HSE06 run on rhombohedral Pb3Sn2S5 (space group R-3m) finished: calculated smallest direct gap = 0.318 eV
WC run on SnGe4SSe4 (space group R3m) finished: calculated smallest direct gap = 0.280 eV
PBEsol run on trigonal Ga3P2As (space group P3m1), -1.5% equibiaxial strain in (0001) finished: calculated smallest direct gap = 1.261 eV
r2SCAN run on tetragonal Pb3Sn2SeTe4 (space group I4mm), 1.5 GPa finished: calculated smallest direct gap = 0.248 eV
HSE06 run on SrOs2O6 (space group P-31m) finished: calculated smallest direct gap = 0.373 eV
r2SCAN run on tetragonal Li2ZnSiSe4 (space group I-4) finished: calculated smallest direct gap = 3.269 eV
evGW0@PBEsol run on trigonal ZrSn2O6 (space group P-31m), in the ZrGe2O6 lattice finished: calculated smallest direct gap = 7.282 eV
HSE06 run on tetragonal ordered LiMg0.5Zn0.5As (space group P-4m2) finished: calculated smallest direct gap = 1.821 eV